First-principles data

[DFT (PBEsol)] Sn₂PbSeTe₂(112̄0) [P3m1, trigonal], t_film = 8.8 Å: ionization potential = 4.57 eV